Relaxed structures from a DFT study of interstitial H at the 90° Shockley partial in Ge (Fd-3m)

They can include metastable forms and reference structures, such as a clean host or a free molecule. Learned potentials proposed many of the starting structures, and made any amorphous part.

The defect in the dipole's cell (Ge576H, net moment 1 μB), relaxed in r2SCAN:
577
Lattice="19.6666 -19.7399 -0.006 21.9507 19.7399 -0.0039 0 0 16.0607" pbc="T T T"
Ge 17.191 -13.555 0.037
Ge 24.109 -13.555 0.036
Ge 19.502 -12.734 0.031
Ge 26.375 -12.683 0.028
Ge 12.459 -10.28 0.025
Ge 7.8 -6.947 0.049
Ge 10.131 -6.042 0.044
Ge 32.115 3.525 0.037
Ge 32.09 6.047 0.026
Ge 34.419 6.957 0.034
Ge 27.415 9.456 -0.005
Ge 29.754 10.288 0.026
Ge 15.837 12.704 0.023
Ge 22.713 12.745 0.029
Ge 18.106 13.567 0.028
Ge 25.025 13.567 0.04
Ge 21.941 -16.854 0.089
Ge 17.296 -16.016 0.075
Ge 10.119 -3.518 0.067
Ge 33.204 -3.002 0.051
Ge 5.278 -2.869 0.106
Ge 36.941 2.883 0.08
Ge 9.04 3.031 0.113
Ge 4.543 3.731 0.094
Ge 18.012 16.019 0.072
Ge 24.922 16.029 0.082
Ge 20.281 16.866 0.082
Ge 32.954 -0.585 0.203
Ge 39.653 -0.41 0.16
Ge 2.59 0.425 0.186
Ge 37.306 0.424 0.198
Ge 4.943 -0.408 0.259
Ge 9.487 0.652 0.544
Ge 11.861 0.669 1.492
Ge 29.978 -0.649 1.822
Ge 16.443 -0.414 1.767
Ge 23.381 -0.408 1.84
Ge 18.802 0.414 1.834
Ge 25.74 0.418 1.794
Ge 29.775 -10.221 1.94
Ge 32.083 -7.082 1.935
Ge 20.661 -6.164 1.946
Ge 27.507 -6.203 1.934
Ge 27.556 -3.773 1.908
Ge 20.769 -3.702 1.907
Ge 13.728 -3.629 1.897
Ge 29.856 -3.068 1.922
Ge 16.13 -2.863 1.894
Ge 23.101 -2.861 1.903
Ge 19.097 2.867 1.893
Ge 26.068 2.868 1.905
Ge 12.307 3.05 1.863
Ge 28.471 3.638 1.909
Ge 21.43 3.709 1.907
Ge 14.619 3.757 1.879
Ge 14.678 6.197 1.92
Ge 21.542 6.171 1.945
Ge 16.979 6.999 1.943
Ge 10.121 7.105 1.938
Ge 12.432 10.242 1.942
Ge 20.664 -13.563 2.045
Ge 15.997 -12.746 2.039
Ge 22.956 -12.734 2.038
Ge 15.971 -10.272 2.004
Ge 22.913 -10.281 1.995
Ge 18.3 -9.455 1.993
Ge 11.289 -9.425 2.035
Ge 25.202 -9.441 1.986
Ge 18.332 -6.989 1.953
Ge 25.212 -7.001 1.951
Ge 11.304 -6.914 2.039
Ge 34.351 -6.231 2.024
Ge 13.662 -6.115 1.955
Ge 28.546 6.122 1.961
Ge 7.851 6.259 2.047
Ge 30.909 6.911 2.027
Ge 23.873 6.997 1.956
Ge 17 9.445 1.98
Ge 30.922 9.424 2.032
Ge 23.908 9.463 1.994
Ge 19.291 10.286 1.991
Ge 26.238 10.28 2.006
Ge 19.254 12.742 2.031
Ge 26.214 12.753 2.042
Ge 21.547 13.571 2.042
Ge 18.484 -16.848 2.091
Ge 20.774 -16.019 2.088
Ge 13.672 -13.588 2.052
Ge 6.588 -6.146 2.061
Ge 34.296 -3.795 2.075
Ge 6.509 -3.671 2.1
Ge 36.526 -2.885 2.078
Ge 8.827 -2.768 2.114
Ge 33.379 2.777 2.084
Ge 5.69 2.897 2.113
Ge 35.7 3.677 2.078
Ge 7.911 3.827 2.109
Ge 21.441 16.027 2.084
Ge 23.732 16.857 2.097
Ge 1.478 -0.418 2.187
Ge 36.151 -0.436 2.198
H 31.432 -0.332 2.21
Ge 40.749 0.429 2.169
Ge 33.749 0.321 2.339
Ge 6.053 0.445 2.29
Ge 8.432 -0.325 2.48
Ge 12.928 -0.311 3.574
Ge 19.916 -0.42 3.849
Ge 15.325 0.426 3.75
Ge 28.979 0.358 3.789
Ge 28.624 -7.03 3.941
Ge 30.942 -6.334 3.939
Ge 30.941 -3.936 3.928
Ge 17.277 -3.7 3.909
Ge 24.19 -3.702 3.923
Ge 19.636 -2.876 3.912
Ge 26.499 -2.883 3.91
Ge 12.559 -2.761 3.896
Ge 26.676 -0.424 3.87
Ge 22.266 0.427 3.859
Ge 29.589 2.773 3.933
Ge 15.669 2.872 3.878
Ge 22.559 2.881 3.913
Ge 17.987 3.697 3.905
Ge 24.919 3.707 3.918
Ge 11.259 3.935 3.896
Ge 18.092 6.156 3.945
Ge 11.263 6.337 3.933
Ge 13.578 7.04 3.932
Ge 19.496 -12.74 4.045
Ge 26.372 -12.69 4.044
Ge 12.451 -10.29 4.041
Ge 19.459 -10.279 4.006
Ge 26.337 -10.257 3.997
Ge 14.791 -9.453 4.007
Ge 21.769 -9.452 3.998
Ge 28.627 -9.447 3.952
Ge 14.821 -6.967 3.968
Ge 21.793 -6.993 3.961
Ge 17.175 -6.167 3.955
Ge 24.1 -6.158 3.955
Ge 32.066 6.029 4.05
Ge 25.029 6.174 3.959
Ge 20.402 6.995 3.957
Ge 27.382 6.974 3.973
Ge 13.578 9.459 3.951
Ge 20.434 9.456 3.994
Ge 27.414 9.457 4.01
Ge 15.867 10.273 3.989
Ge 22.746 10.283 4.006
Ge 29.755 10.286 4.039
Ge 15.833 12.709 4.032
Ge 22.713 12.745 4.044
Ge 18.102 13.572 4.042
Ge 21.94 -16.856 4.104
Ge 17.288 -16.022 4.089
Ge 17.184 -13.561 4.052
Ge 24.106 -13.559 4.052
Ge 7.801 -6.948 4.062
Ge 10.132 -6.042 4.059
Ge 10.121 -3.519 4.082
Ge 33.155 -3.006 4.093
Ge 5.278 -2.869 4.12
Ge 36.93 2.877 4.096
Ge 9.041 3.031 4.128
Ge 32.067 3.497 4.065
Ge 4.542 3.728 4.109
Ge 34.401 6.942 4.052
Ge 25.025 13.566 4.055
Ge 18.002 16.025 4.089
Ge 24.923 16.028 4.096
Ge 20.274 16.866 4.096
Ge 39.614 -0.415 4.169
Ge 2.59 0.423 4.2
Ge 37.245 0.413 4.21
Ge 4.944 -0.409 4.273
Ge 32.687 -0.622 4.461
Ge 9.491 0.653 4.558
Ge 30.31 -0.643 5.534
Ge 11.864 0.67 5.506
Ge 16.443 -0.414 5.785
Ge 27.523 -6.188 5.944
Ge 20.759 -3.705 5.929
Ge 27.577 -3.749 5.915
Ge 13.728 -3.629 5.913
Ge 29.887 -3.03 5.9
Ge 16.13 -2.863 5.911
Ge 23.086 -2.863 5.928
Ge 23.319 -0.406 5.897
Ge 18.802 0.414 5.854
Ge 25.642 0.438 5.884
Ge 19.096 2.866 5.91
Ge 26.048 2.88 5.934
Ge 12.308 3.051 5.879
Ge 21.429 3.709 5.925
Ge 28.453 3.658 5.945
Ge 14.62 3.757 5.894
Ge 14.679 6.197 5.936
Ge 15.969 -10.274 6.02
Ge 22.916 -10.277 6.01
Ge 29.776 -10.225 5.956
Ge 18.298 -9.457 6.009
Ge 25.206 -9.435 6
Ge 32.087 -7.094 5.954
Ge 18.328 -6.992 5.97
Ge 25.223 -6.991 5.964
Ge 20.655 -6.166 5.964
Ge 34.355 -6.238 6.039
Ge 13.661 -6.115 5.971
Ge 28.534 6.136 5.987
Ge 21.543 6.171 5.961
Ge 30.901 6.916 6.047
Ge 16.979 7.001 5.956
Ge 23.873 6.997 5.972
Ge 10.122 7.101 5.954
Ge 16.999 9.447 5.992
Ge 30.919 9.427 6.048
Ge 23.908 9.462 6.009
Ge 12.433 10.233 5.961
Ge 19.291 10.286 6.005
Ge 26.238 10.28 6.022
Ge 19.252 12.742 6.044
Ge 18.482 -16.849 6.103
Ge 20.773 -16.019 6.101
Ge 13.669 -13.589 6.067
Ge 20.664 -13.563 6.059
Ge 15.994 -12.747 6.054
Ge 22.957 -12.732 6.052
Ge 11.288 -9.424 6.05
Ge 11.303 -6.914 6.054
Ge 6.59 -6.147 6.075
Ge 34.291 -3.805 6.089
Ge 6.511 -3.672 6.113
Ge 36.518 -2.885 6.1
Ge 8.829 -2.768 6.128
Ge 33.376 2.774 6.106
Ge 5.692 2.896 6.127
Ge 35.698 3.676 6.092
Ge 7.912 3.826 6.124
Ge 7.852 6.257 6.063
Ge 26.215 12.752 6.057
Ge 21.546 13.571 6.055
Ge 21.44 16.028 6.097
Ge 23.732 16.857 6.11
Ge 1.47 -0.42 6.194
Ge 40.734 0.426 6.172
Ge 36.146 -0.435 6.251
Ge 6.059 0.445 6.301
Ge 33.755 0.326 6.419
Ge 8.436 -0.325 6.493
Ge 12.928 -0.31 7.591
Ge 29.27 0.32 7.632
Ge 26.864 -0.414 7.8
Ge 15.325 0.427 7.768
Ge 30.944 -6.322 7.948
Ge 30.946 -3.921 7.921
Ge 17.274 -3.699 7.928
Ge 24.212 -3.689 7.933
Ge 19.631 -2.875 7.933
Ge 26.529 -2.86 7.913
Ge 12.558 -2.76 7.912
Ge 19.897 -0.418 7.884
Ge 22.236 0.433 7.907
Ge 29.642 2.772 7.925
Ge 15.668 2.874 7.895
Ge 22.553 2.885 7.937
Ge 17.987 3.697 7.921
Ge 24.913 3.716 7.947
Ge 11.258 3.934 7.912
Ge 11.263 6.335 7.95
Ge 13.578 7.036 7.95
Ge 19.463 -10.274 8.021
Ge 26.34 -10.255 8.011
Ge 14.794 -9.449 8.023
Ge 21.774 -9.446 8.012
Ge 28.629 -9.444 7.966
Ge 14.822 -6.965 7.984
Ge 21.802 -6.986 7.975
Ge 28.629 -7.026 7.953
Ge 17.174 -6.166 7.972
Ge 24.112 -6.148 7.967
Ge 18.092 6.156 7.959
Ge 25.024 6.18 7.982
Ge 20.402 6.994 7.972
Ge 27.377 6.981 7.997
Ge 13.58 9.455 7.97
Ge 20.435 9.455 8.008
Ge 27.412 9.462 8.03
Ge 15.869 10.268 8.004
Ge 22.746 10.282 8.021
Ge 15.837 12.702 8.045
Ge 21.943 -16.855 8.115
Ge 17.293 -16.019 8.102
Ge 17.188 -13.558 8.066
Ge 24.108 -13.557 8.066
Ge 19.499 -12.736 8.06
Ge 26.374 -12.688 8.058
Ge 12.455 -10.282 8.057
Ge 7.8 -6.946 8.078
Ge 10.131 -6.041 8.074
Ge 10.12 -3.518 8.097
Ge 33.168 -3.018 8.116
Ge 5.28 -2.87 8.133
Ge 36.936 2.879 8.109
Ge 9.04 3.03 8.144
Ge 32.087 3.527 8.079
Ge 4.544 3.73 8.123
Ge 32.077 6.049 8.066
Ge 34.409 6.953 8.067
Ge 29.753 10.29 8.056
Ge 22.714 12.744 8.056
Ge 18.105 13.569 8.057
Ge 25.026 13.565 8.069
Ge 18.006 16.022 8.102
Ge 24.925 16.026 8.108
Ge 20.277 16.865 8.111
Ge 39.63 -0.413 8.187
Ge 2.599 0.425 8.202
Ge 37.271 0.417 8.231
Ge 4.949 -0.409 8.28
Ge 32.714 -0.639 8.518
Ge 9.488 0.652 8.574
Ge 11.861 0.669 9.522
Ge 30.358 -0.649 9.561
Ge 16.436 -0.413 9.807
Ge 25.769 0.423 9.842
Ge 20.773 -3.699 9.942
Ge 27.592 -3.739 9.924
Ge 13.726 -3.628 9.93
Ge 29.907 -3.032 9.909
Ge 16.127 -2.862 9.928
Ge 23.106 -2.855 9.937
Ge 23.402 -0.404 9.883
Ge 18.791 0.417 9.882
Ge 19.094 2.869 9.929
Ge 26.076 2.874 9.94
Ge 12.306 3.05 9.895
Ge 28.48 3.638 9.945
Ge 21.427 3.712 9.947
Ge 14.618 3.758 9.912
Ge 15.974 -10.269 10.034
Ge 22.921 -10.272 10.024
Ge 29.777 -10.222 9.971
Ge 18.303 -9.452 10.023
Ge 25.211 -9.43 10.015
Ge 32.088 -7.085 9.966
Ge 18.334 -6.987 9.984
Ge 25.231 -6.985 9.978
Ge 20.664 -6.161 9.978
Ge 27.531 -6.179 9.957
Ge 13.661 -6.113 9.987
Ge 28.547 6.124 9.994
Ge 14.678 6.197 9.954
Ge 21.54 6.174 9.98
Ge 16.979 6.998 9.971
Ge 23.87 7 9.994
Ge 10.122 7.103 9.969
Ge 17.001 9.442 10.006
Ge 23.907 9.465 10.027
Ge 12.433 10.24 9.975
Ge 19.293 10.283 10.019
Ge 26.237 10.282 10.041
Ge 18.492 -16.844 10.115
Ge 20.781 -16.014 10.114
Ge 13.676 -13.582 10.082
Ge 20.67 -13.558 10.073
Ge 16.001 -12.741 10.069
Ge 22.961 -12.728 10.067
Ge 11.289 -9.421 10.065
Ge 11.303 -6.911 10.07
Ge 34.362 -6.247 10.054
Ge 6.588 -6.146 10.092
Ge 34.309 -3.817 10.104
Ge 6.509 -3.67 10.129
Ge 36.531 -2.886 10.114
Ge 8.827 -2.768 10.143
Ge 33.391 2.781 10.115
Ge 5.69 2.897 10.142
Ge 35.711 3.684 10.105
Ge 7.911 3.827 10.139
Ge 7.851 6.258 10.078
Ge 30.906 6.923 10.062
Ge 30.92 9.432 10.064
Ge 19.257 12.738 10.056
Ge 26.213 12.755 10.074
Ge 21.551 13.568 10.069
Ge 21.447 16.024 10.108
Ge 23.737 16.856 10.122
Ge 1.497 -0.418 10.2
Ge 40.778 0.434 10.169
Ge 36.18 -0.432 10.267
Ge 6.052 0.444 10.317
Ge 33.797 0.336 10.436
Ge 8.431 -0.325 10.509
Ge 12.921 -0.311 11.608
Ge 29.32 0.317 11.68
Ge 26.907 -0.412 11.823
Ge 15.316 0.427 11.785
Ge 30.962 -3.911 11.939
Ge 17.281 -3.696 11.941
Ge 24.225 -3.683 11.946
Ge 19.641 -2.871 11.944
Ge 26.545 -2.856 11.927
Ge 12.556 -2.761 11.928
Ge 19.932 -0.417 11.886
Ge 22.291 0.427 11.9
Ge 29.662 2.774 11.942
Ge 15.666 2.873 11.911
Ge 22.568 2.883 11.947
Ge 17.983 3.701 11.938
Ge 11.257 3.935 11.927
Ge 19.469 -10.269 12.036
Ge 26.342 -10.251 12.027
Ge 14.798 -9.445 12.037
Ge 21.779 -9.441 12.027
Ge 28.632 -9.438 11.981
Ge 14.825 -6.961 11.998
Ge 21.809 -6.981 11.99
Ge 28.634 -7.018 11.968
Ge 30.95 -6.313 11.965
Ge 17.179 -6.162 11.986
Ge 24.119 -6.142 11.982
Ge 24.931 3.704 11.956
Ge 18.089 6.16 11.977
Ge 25.031 6.171 11.993
Ge 11.262 6.337 11.965
Ge 13.575 7.043 11.966
Ge 20.4 6.998 11.99
Ge 27.386 6.969 12.008
Ge 13.577 9.463 11.987
Ge 20.434 9.457 12.025
Ge 27.415 9.455 12.043
Ge 15.872 10.261 12.018
Ge 22.745 10.285 12.038
Ge 21.941 -16.853 12.133
Ge 17.307 -16.009 12.115
Ge 24.109 -13.556 12.081
Ge 17.197 -13.549 12.08
Ge 19.507 -12.73 12.074
Ge 26.375 -12.685 12.074
Ge 12.459 -10.277 12.071
Ge 7.799 -6.946 12.094
Ge 10.13 -6.041 12.09
Ge 10.118 -3.518 12.113
Ge 33.194 -3.022 12.124
Ge 36.956 2.888 12.118
Ge 32.103 3.537 12.087
Ge 4.543 3.731 12.139
Ge 32.085 6.056 12.078
Ge 34.417 6.96 12.081
Ge 29.754 10.29 12.071
Ge 15.844 12.692 12.057
Ge 22.713 12.746 12.075
Ge 18.112 13.562 12.069
Ge 25.025 13.568 12.086
Ge 18.019 16.013 12.112
Ge 24.923 16.029 12.126
Ge 20.288 16.862 12.121
Ge 5.279 -2.869 12.15
Ge 39.691 -0.412 12.177
Ge 2.593 0.425 12.225
Ge 37.366 0.435 12.2
Ge 9.039 3.031 12.159
Ge 4.945 -0.408 12.301
Ge 32.781 -0.636 12.519
Ge 9.484 0.653 12.59
Ge 11.857 0.669 13.539
Ge 30.44 -0.644 13.614
Ge 16.442 -0.413 13.813
Ge 27.6 -3.732 13.942
Ge 13.727 -3.628 13.943
Ge 29.916 -3.016 13.924
Ge 16.13 -2.862 13.941
Ge 23.112 -2.855 13.95
Ge 23.42 -0.405 13.902
Ge 18.802 0.416 13.88
Ge 25.794 0.416 13.864
Ge 19.097 2.868 13.94
Ge 12.305 3.05 13.91
Ge 14.617 3.758 13.926
Ge 15.979 -10.262 14.049
Ge 22.922 -10.271 14.04
Ge 29.776 -10.219 13.987
Ge 18.307 -9.447 14.038
Ge 25.213 -9.427 14.03
Ge 32.083 -7.071 13.991
Ge 18.337 -6.983 13.998
Ge 25.234 -6.982 13.994
Ge 20.667 -6.158 13.992
Ge 27.535 -6.173 13.972
Ge 13.662 -6.113 14.001
Ge 20.778 -3.696 13.954
Ge 26.087 2.868 13.957
Ge 28.494 3.63 13.964
Ge 21.43 3.71 13.954
Ge 28.551 6.118 14.011
Ge 14.677 6.197 13.967
Ge 21.542 6.172 13.991
Ge 16.977 7.001 13.99
Ge 23.873 6.997 14.003
Ge 10.121 7.106 13.985
Ge 16.999 9.446 14.027
Ge 23.908 9.462 14.04
Ge 12.43 10.251 13.995
Ge 19.292 10.286 14.037
Ge 18.488 -16.845 14.135
Ge 20.778 -16.015 14.133
Ge 13.69 -13.567 14.095
Ge 20.669 -13.558 14.09
Ge 16.012 -12.732 14.083
Ge 22.961 -12.727 14.083
Ge 11.291 -9.421 14.081
Ge 11.304 -6.911 14.085
Ge 34.369 -6.26 14.064
Ge 6.588 -6.146 14.107
Ge 34.318 -3.838 14.11
Ge 6.508 -3.671 14.146
Ge 36.542 -2.898 14.119
Ge 33.425 2.802 14.111
Ge 35.732 3.705 14.116
Ge 7.852 6.26 14.093
Ge 30.91 6.921 14.077
Ge 30.922 9.431 14.079
Ge 26.238 10.28 14.053
Ge 19.255 12.74 14.076
Ge 26.213 12.753 14.088
Ge 21.548 13.571 14.087
Ge 21.445 16.028 14.128
Ge 23.735 16.859 14.141
Ge 8.826 -2.768 14.16
Ge 1.485 -0.416 14.228
Ge 36.317 -0.434 14.217
Ge 40.759 0.431 14.204
Ge 5.69 2.897 14.158
Ge 7.911 3.828 14.155
Ge 6.051 0.445 14.335
Ge 34.008 0.389 14.314
Ge 8.429 -0.325 14.526
Ge 12.926 -0.31 15.62
Ge 29.383 0.314 15.724
Ge 15.324 0.427 15.795
Ge 26.543 -2.863 15.948
Ge 12.557 -2.761 15.942
Ge 19.92 -0.418 15.893
Ge 26.934 -0.421 15.851
Ge 22.271 0.428 15.899
Ge 15.668 2.873 15.924
Ge 11.257 3.935 15.942
Ge 26.343 -10.248 16.042
Ge 21.776 -9.445 16.042
Ge 28.634 -9.431 15.997
Ge 14.825 -6.962 16.013
Ge 21.805 -6.984 16.004
Ge 28.634 -7.009 15.987
Ge 30.946 -6.277 15.99
Ge 17.178 -6.163 16
Ge 24.116 -6.146 15.997
Ge 30.953 -3.862 15.972
Ge 17.28 -3.697 15.954
Ge 24.221 -3.686 15.961
Ge 19.639 -2.873 15.956
Ge 29.678 2.777 15.969
Ge 22.563 2.882 15.957
Ge 17.986 3.698 15.95
Ge 24.925 3.705 15.962
Ge 18.091 6.157 15.991
Ge 25.03 6.172 16.006
Ge 11.262 6.337 15.98
Ge 13.577 7.04 15.979
Ge 20.402 6.996 16.003
Ge 27.384 6.971 16.018
Ge 13.578 9.459 15.998
Ge 20.434 9.456 16.04
Ge 15.869 10.269 16.04
Ge 19.465 -10.272 16.051
Ge 14.798 -9.446 16.053
Ge 22.746 10.283 16.052
